DFT results

| Formula | Case | Functional | Remark | Quadrupolar coupling constant C<sub>Q</sub> of ¹¹⁵In [MHz] | Voronoi spin population of the atom [electrons] |
|---|---|---|---|---|---|
| c-In<sub>2</sub>O<sub>3</sub> | Vac<sub>In</sub>-Hf<sub>In</sub> complex, charge -1, spin 1/2, on the In site with 6 O at a mean 2.18 Å and the In site with 6 O at a mean 2.19 Å, about C1 symmetry, nucleus: In with 6 O at 2.14 to 2.20 Å, 4.5 Å from the atom with the most spin | r2SCAN on HSE06 geometries | this charge is never the stable one | 140 | 0.000 |